Formula & Space group & Functional & Mixing energy relative to BiPTe and BiPS in the Pnma structure [meV atom⁻¹] \\
\hline
Bi2P2TeS & Pmn21 & PBEsol & 17.28 \\